First-principles data

r2SCAN-D4//ωB97X-D3(BJ) run on the gas-phase ion-pair formation e⁻ + AuCl(NH3) → AuCl⁻ + NH3⁺ + e⁻ (remark: not checked against measurements) finished: thermodynamic energy threshold E_thr at 0 K = 9.74 eV
ωB97M-V//ωB97X-D3(BJ) run on the gas-phase dissociative electron attachment e⁻ + HfCl4(CO) → HfCl3(CO) + Cl⁻ (remark: not checked against measurements) finished: thermodynamic energy threshold E_thr at 0 K = 1.13 eV
ωB97M-V//ωB97X-D3(BJ) run on the gas-phase dissociative ionization e⁻ + Pt(acac)2 → Pt(acac) + acac⁺ (rearranged) + 2 e⁻, acac: acetylacetonato (remark: not checked against measurements) finished: thermodynamic energy threshold E_thr at 0 K = 13.02 eV
ωB97M-V//ωB97X-D3(BJ) run on gas-phase electron-impact dissociative ionization e + W(CF₃)F₅ → WF₅⁺ + CF₃ + 2e (remark: not checked against measurements) finished: thermodynamic energy threshold E_thr at 0 K = 10.88 eV
r2SCAN-D4//ωB97X-D3(BJ) run on gas-phase dissociative electron attachment e⁻ + Sb(iPr)Cl2 → SbCl2⁻ + iPr (remark: not checked against measurements; a ground state's spin is unsure) finished: thermodynamic energy threshold E_thr at 0 K = 0.30 eV
B2GP-PLYP-D3(BJ)//ωB97X-D3(BJ) run on the gas-phase ion-pair formation e⁻ + SnH2(OH2) → SnH(OH2)⁺ + H⁻ + e⁻ (remark: not checked against measurements) finished: thermodynamic energy threshold E_thr at 0 K = 8.31 eV
CCSD(T)//ωB97X-D3(BJ) run on gas-phase ion-pair formation e⁻ + CH2(SiMe3)2 → (CH3)2SiCH2Si(CH3)3⁺ (rearranged) + CH3⁻ + e⁻, parent molecule: bis(trimethylsilyl)methane (remark: not checked against measurements) finished: thermodynamic energy threshold E_thr at 0 K = 9.66 eV
B2GP-PLYP-D3(BJ)//ωB97X-D3(BJ) run on gas-phase dissociative electron attachment e⁻ + TeH(tBu) → Te(tBu) + H⁻ (remark: not checked against measurements) finished: thermodynamic energy threshold E_thr at 0 K = 2.13 eV
CCSD(T)//ωB97X-D3(BJ) run on gas-phase reaction e + GeCl(OH) → OH⁺ + GeCl + 2e (remark: not checked against measurements) finished: thermodynamic energy threshold E_thr at 0 K = 17.41 eV
CCSD(T)//ωB97X-D3(BJ) run on NiBr⁺ + NH₂⁻ channel in the electron-impact ion-pair dissociation of gas-phase NiBr(NH₂) (remark: not checked against measurements; a ground state's spin is unsure) finished: thermodynamic energy threshold E_thr at 0 K = 11.47 eV
B2GP-PLYP-D3(BJ)//ωB97X-D3(BJ) run on gas-phase ion-pair formation e⁻ + TiF3(NMe2) → TiF2(NMe2)⁺ + F⁻ + e⁻ (remark: not checked against measurements) finished: thermodynamic energy threshold E_thr at 0 K = 9.86 eV
r2SCAN-D4//ωB97X-D3(BJ) run on the gas-phase dissociative electron attachment e⁻ + HNO3 → NO3 + H⁻, parent molecule: nitric acid (remark: not checked against measurements) finished: thermodynamic energy threshold E_thr at 0 K = 3.30 eV
ωB97M-V//ωB97X-D3(BJ) run on gas-phase ion-pair formation e⁻ + Ir(allyl)(CO) → Ir(CO)⁻ + allyl⁺ + e⁻ (remark: not checked against measurements) finished: thermodynamic energy threshold E_thr at 0 K = 10.00 eV
ωB97M-V//ωB97X-D3(BJ) run on dissociative (e,2e) reaction of gas-phase AsH₂Cl leading to neutral AsH₂ and the Cl⁺ ion (remark: not checked against measurements) finished: thermodynamic energy threshold E_thr at 0 K = 16.12 eV
PBE0-D3(BJ)//ωB97X-D3(BJ) run on TaCl₂⁺ + OH⁻ channel in the electron-impact ion-pair dissociation of gas-phase TaCl₂(OH) (remark: not checked against measurements; a ground state's spin is unsure) finished: thermodynamic energy threshold E_thr at 0 K = 11.43 eV
B2GP-PLYP-D3(BJ)//ωB97X-D3(BJ) run on the gas-phase dissociative electron attachment e⁻ + IrCl2(OH) → IrCl2 + OH⁻ (remark: not checked against measurements; a ground state's spin is unsure) finished: thermodynamic energy threshold E_thr at 0 K = 0.95 eV